| compound | space group | system | method | remark | result |
|---|---|---|---|---|---|
| reaction NiCp(NO)* → Ni(cyclo[CCHCHCHCH])(NO)* + H* on Al/Ni-terminated NiAl(110) precovered with 22.4 Ni per nm² | - | surface cell area 0.94 nm² | RPBE//rev-vdW-DF2 | the surface itself rearranges; the layer rearranges into a higher form than its reference, and a lower one may exist; an adsorbed state may be short-lived | activation energy from the adsorbed reactant 0.69 eV |
| amorphous In-Ga-Zn oxide (In:Ga:Zn = 3:1:1) | - | O atom (bonded to 4 In; 3.61 Å from the defect) at an O vacancy (charge +2; the missing O was bonded to 4 In; nearest metals In at 2.2 Å, In at 2.5 Å, In at 2.6 Å, In at 2.7 Å and In at 3.1 Å) | DFT (r2SCAN) | not checked against measurements; a learned potential made the glass; without the cell's charged background, about 0.2 eV higher per unit of positive charge; with the core hole its sign may differ | initial-state O 1s core-level binding energy shift relative to the O average in the defect-free film 0.23 eV; defect-induced initial-state shift in the O 1s binding energy of the same atom 0.22 eV |
| wurtzite AlN | - | complex formed by a carbon dopant on a nitrogen site and a carbon dopant on a nitrogen site (C_N–C_N), charge -1, spin 1/2, about Cs symmetry, nucleus: C with 4 Al at 1.91 to 1.97 Å, part of the defect and with the most spin | r²SCAN on HSE06 geometries | - | site spin magnetisation (Voronoi-cell integration) 0.379 electrons |
| N on O's site near the interface of amorphous Al2O3 on amorphous InGaZnO4 | - | 6.6 Å into the amorphous InGaZnO4 from interface 2 | HISS | one site in one model; a metastable level in HSE06; the glass itself may hold the carrier; includes a wider rearrangement of the stack; an unsure charge correction; its depth differs with its charge; the same calculation in HSE06 missed its lab check | Fermi level above the amorphous InGaZnO₄ VBM at which charge states +3 and +2 have equal formation energy 2.94 eV |
| interstitial-type O defect near the boundary of non-crystalline HfO₂ on non-crystalline Al₂O₃ | - | 1.8 Å deep in the a-HfO₂ layer measured from interface 1, with bonds to 2 Al and 1 O when charged +2, and to 4 Al when charged -2 | hybrid DFT (HSE06) | one site in one model; the defect moves or rebonds away from this site; its depth differs with its charge | total spin magnetisation in charge state +2 0.00 Bohr magnetons; shortest bond length of the O atom, to O, charge state +2 1.485 Å; IAO-based partial atomic charge on O at total charge +2 -0.43 e |
| hydroxylated monoclinic HfO2(-111), with 2.3 terminal OH and 2.3 bridging OH per nm² | - | reaction O-H* + GeF4 → O-GeF3* + HF (first ligand exchange), 1.31 nm² cell | RPBE//r²SCAN+rVV10 | not checked against measurements | E_rxn (non-interacting reactants to non-interacting products) -0.57 eV; reaction energy ΔE_r before product desorption, referenced to the separated reactants -0.83 eV; volatile by-product desorption energy 0.26 eV |
| HI adsorbed on Ir(111) precovered with 1.9 (EtCp) per nm² | - | 1.61 nm² cell | optB88-vdW//rev-vdW-DF2 | the same calculation in rev-vdW-DF2 missed its lab check on clean surfaces | E_ad (negative = bound) -0.54 eV |
| gas-phase dissociative electron attachment e⁻ + AsCl2(NHtBu) → AsCl(NHtBu)⁻ + Cl | - | - | CCSD(T)//ωB97X-D3(BJ) | not checked against measurements | thermochemical threshold E_th(0 K) 1.84 eV |
| Ge(100)-2×1 surface saturated with H–Ge–Ge–OH dimers, all oriented the same way within a row | - | F atom (bonded to Ge of the surface; one of 2 alike) of reacted F2 (split into 2 × F (on Ge)), adsorbate coverage of 0.78 per nm² | HSE06 ΔSCF on r²SCAN+rVV10 geometries | other products may be lower | F 1s binding energy (referenced to the vacuum level of the adsorbate-free surface, calibrated to one measured line) 689.08 eV |
| rupture of the silicon–oxygen bond of the low-k organosilicate model compound Si(CH₃)(OH)₂-OSiH₃ by the OH⁻ anion in an aqueous medium | - | no added explicit waters, c(etchant) = 1 mol dm⁻³, via an associative pathway | ωB97M-V/SMD//B3LYP-D4 | this method missed its lab check; with so few waters the separated reactants lie too high, so the etchant seems too reactive | Gibbs free energy of the reactant complex relative to the separated reactants at 25 °C -47.0 kJ/mol; relative Gibbs energy of TS1 (Si-O formation, 25 °C, separated reactants taken as zero) 9.4 kJ/mol; ΔG(INT) vs. separated reactants (adduct, 25 °C) -20.0 kJ/mol; G(TS2) − G(separated reactants) for the Si–O bond-breaking step at 25 °C -10.1 kJ/mol; relative free energy of the product complex (PC) at 25 °C, with the sum of the isolated reactants set to zero -44.2 kJ/mol |
| a free-standing (101) film of 6 cation layers cut from anatase (I41/amd) TiO2 | - | 2×1 cell, bare, doped with 1 N for O and 1 F for O per 39 Å² cell, dopants in the second cation layer | PBEsol on r²SCAN+rVV10 geometries | not checked against measurements | E_sol(N), HF and NH₃ consumed, H₂O released 1.416 eV per N; change in vacuum-level offset upon doping (face nearer the dopants minus far face) -0.15 eV |
| rhombohedral LaAlO3 | R-3c | Mn on Al's site, net spin 3 μB at charge +1 and 4 μB at charge 0 | hybrid DFT (HSE06) | from an extrapolated curve; such barriers missed their lab check, and real ones can be far lower | classical electron trapping barrier from configuration-coordinate potential energy curves, defect charge +1 before capture 0.38 eV |
| an O vacancy with added 2 H near the interface of monoclinic HfO2(001) on amorphous SiO2 | - | 5.9 Å into the monoclinic HfO2 from interface 1 | hybrid DFT (HSE06) | one site in one model; an unsure charge correction; its depth differs with its charge; this method missed its lab check | CTL (-2/-4) relative to the m-HfO₂ VBM 5.59 eV |
| GeSe₂ glass | - | one N2 molecule, at the top of the barrier in one periodic cell's bottleneck, closest contact 3.01 Å between N of the gas and Se of the glass, opening centred 2.02 Å from the nearest atom of the undisturbed structure | r²SCAN+rVV10 | a learned potential made the glass | largest harmonic wavenumber of the guest species with the host immobilized 2460 cm⁻¹; harmonic vibrational frequency of the guest's 2nd highest mode with the glass atoms frozen 210 cm⁻¹; 3rd highest harmonic vibrational wavenumber of the guest in the rigid glass 140 cm⁻¹; 4th highest harmonic vibrational wavenumber of the guest in the rigid glass 120 cm⁻¹; 5th highest harmonic vibrational wavenumber of the guest in the rigid glass 100 cm⁻¹ |
| surface reaction H₂(a) → 2 H(a) on ruthenium (101̄5) precovered with 2.4 ethylbenzene (PhEt) molecules per square nanometre | - | 1.69 nm² cell, PhEt: ethylbenzene | harmonic transition-state theory on RPBE//rev-vdW-DF2 | getting through the layer probably has a higher barrier; no saddle, as the path falls straight to the products | log10(k_rev/s⁻¹) at 300 °C, per site at unit coverages 3.1; log10 of the reactive sticking coefficient at 300 °C, neglecting site blocking by the layer -0.3 |
| cubic Y₂O₃ | - | complex formed by a hafnium dopant on an yttrium site and a zirconium dopant on an yttrium site (Hf_Y–Zr_Y), charge +1, spin 1/2, on the Y site with 6 O at a mean 2.28 Å and the Y site with 6 O at a mean 2.28 Å, about C1 symmetry, nucleus: Zr with 6 O at 2.11 to 2.26 Å, part of the defect and with the most spin | PBEsol on HSE06 geometries | not checked against measurements | C_Q(⁹¹Zr) -29.3 MHz |